Calculated properties

BiTe in C2/m / r2SCAN meta-GGA / calculated density 7.71 g/cc / cohesive energy of the solid 2.47 eV atom⁻¹ / total DOS at the Fermi energy 0.123 per eV per atom [observed: BiTe (tsumoite, hexagonal, P-3m1): density 8.16 g/cm³]
chalcopyrite silver thioaluminate in No. 122 / r2SCAN meta-GGA / calculated density 3.89 g/cc / energy above the lowest-energy combination of other phases -79 meV per atom / cohesive energy of the solid 4.01 eV atom⁻¹ [observed: density 3.94 g/cm³ (chalcopyrite)]
Hf7Ca3C7O3 in No. 123 / r2SCAN meta-GGA / calculated density 9.70 g/cc / energy above the lowest-energy combination of other phases 57 meV per atom / cohesive energy of the solid 7.30 eV atom⁻¹ / total DOS at the Fermi energy 0.09 per eV per atom
Sn4Pt3PdS4 in No. 1 / r2SCAN+rVV10 / calculated density 9.29 g/cc / energy above the lowest-energy combination of other phases -1 meV per atom / cohesive energy of the solid 4.74 eV atom⁻¹
Pd3CaO7 in No. 148 / r2SCAN+rVV10 / calculated density 5.53 g/cc / energy above the lowest-energy combination of other phases 91 meV per atom / cohesive energy of the solid 4.24 eV atom⁻¹
Ir2CsS4 in No. 6 / r2SCAN+rVV10 / calculated density 6.23 g/cc / energy above the lowest-energy combination of other phases 55 meV per atom / cohesive energy of the solid 4.72 eV atom⁻¹ / total DOS at the Fermi energy 0.57 per eV per atom
Al4Au5Ir9Mn8 in No. 38 / r2SCAN meta-GGA / calculated density 14.25 g/cc / energy above the lowest-energy combination of other phases 45 meV per atom / cohesive energy of the solid 5.23 eV atom⁻¹ / total DOS at the Fermi energy 0.32 per eV per atom
Nb4Sc4Ba7RbO24 in No. 215 / DFT (PBEsol) / calculated density 5.99 g/cc / energy above the lowest-energy combination of other phases 20 meV per atom / total DOS at the Fermi energy 0.36 per eV per atom
Pt2AgHg2 in I4/mmm / DFT (PBEsol) / calculated density 17.08 g/cc / total DOS at the Fermi energy 0.32 per eV per atom
NbMo3Co4Si4 in C2 / r2SCAN meta-GGA / calculated density 8.20 g/cc / energy above the lowest-energy combination of other phases 47 meV per atom / cohesive energy of the solid 5.54 eV atom⁻¹ / total DOS at the Fermi energy 0.45 per eV per atom
ZrZnCs2Se4 in No. 70 / r2SCAN meta-GGA / calculated density 2.97 g/cc / cohesive energy of the solid 3.65 eV atom⁻¹
PtTc3 in No. 194 / r2SCAN meta-GGA / calculated density 14.14 g/cc / energy above the lowest-energy combination of other phases -200 meV per atom / cohesive energy of the solid 6.41 eV atom⁻¹ / total DOS at the Fermi energy 0.35 per eV per atom
Mn6Sr5KO18 in No. 193 / r2SCAN meta-GGA / calculated density 5.21 g/cc / energy above the lowest-energy combination of other phases 31 meV per atom / cohesive energy of the solid 5.15 eV atom⁻¹ / total DOS at the Fermi energy 0.44 per eV per atom
Cr2WO6 in P-31m / r2SCAN meta-GGA / calculated density 7.13 g/cc / energy above the lowest-energy combination of other phases 23 meV per atom / cohesive energy of the solid 5.93 eV atom⁻¹ [observed: Cr2WO6 (P42/mnm): density 6680 kg/m³]
Sn12EuSr3O16 in No. 174 / r2SCANh / calculated density 6.02 g/cc / energy above the lowest-energy combination of other phases 102 meV per atom
B11N10 in No. 10, non-spin-polarized / r2SCAN meta-GGA / calculated density 2.14 g/cc / cohesive energy of the solid 6.73 eV atom⁻¹
Sc7ZrV7O32C in No. 8 / HSE06 hybrid DFT / calculated density 3.84 g/cc
Co13Fe2 in No. 2 / r2SCAN meta-GGA / calculated density 8.87 g/cc / energy above the lowest-energy combination of other phases 54 meV per atom / cohesive energy of the solid 4.72 eV atom⁻¹ / total DOS at the Fermi energy 0.66 per eV per atom
ordered K2Sn1.5Ge0.5O3 in No. 146 / r2SCAN+rVV10 / calculated density 4.10 g/cc / energy above the lowest-energy combination of other phases 31 meV per atom / cohesive energy of the solid 4.15 eV atom⁻¹
Al3IrRe in No. 123 / r2SCAN meta-GGA / calculated density 10.98 g/cc / energy above the lowest-energy combination of other phases 83 meV per atom / cohesive energy of the solid 5.65 eV atom⁻¹ / total DOS at the Fermi energy 0.37 per eV per atom
ordered BaSr0.5Ca0.5ZrNbO6 in No. 148 / r2SCAN meta-GGA / calculated density 5.56 g/cc / cohesive energy of the solid 6.55 eV atom⁻¹
ordered W0.6Mo0.4O3 in No. 11 / r2SCAN+rVV10 / calculated density 6.65 g/cc / energy above the lowest-energy combination of other phases 54 meV per atom / cohesive energy of the solid 6.18 eV atom⁻¹
MoBiSrLiO6 in No. 4 / r2SCAN meta-GGA / calculated density 6.19 g/cc / energy above the lowest-energy combination of other phases 65 meV per atom / cohesive energy of the solid 5.07 eV atom⁻¹
Er2S3 in Pnma / r2SCAN meta-GGA / calculated density 6.86 g/cc / energy above the lowest-energy combination of other phases 22 meV per atom [observed: Er2S3 (monoclinic, P21/m): density 6.21 g/cm³]